Task: estimate the PW6B95-D3(BJ)//ωB97X-D3(BJ) result for gaseous PtF5I (remark: the singlet is spin-contaminated, so the true gap may be twice this; strong spin-orbit coupling is left out).
Answer: E(singlet) − E(triplet) 1.6 kJ/mol

Q: What does r²SCAN-D4//ωB97X-D3(BJ) give for gaseous Ni(N(CH3)2)(tmeda)Cl (tmeda: tetramethylethylenediamine)?
A: The E(singlet) − E(triplet) is -0.2 kJ/mol.

Task: estimate the PBE0-D3(BJ)//ωB97X-D3(BJ) result for gaseous Re(SiH3)Cl4 (remark: the singlet is spin-contaminated, so the true gap may be twice this; strong spin-orbit coupling is left out).
Answer: E(singlet) − E(triplet) 30.7 kJ/mol

Q: What does ωB97M-V//ωB97X-D3(BJ) give for gaseous Mo(OOH)Br3 (remark: the singlet is spin-contaminated, so the true gap may be twice this)?
A: The E(singlet) − E(triplet) is 33.6 kJ/mol.